Simulation summary

Q: What does PET-MAD-S 1.6 (machine-learned potential) give for BaCd2S3 (Cmmm, no. 65)?
A: The volume per atom is 28 Å³/atom.

Task: estimate the r2SCAN result for Cs2SnBr3I3 (R3m).
Answer: effective mass of electrons 0.32 mₑ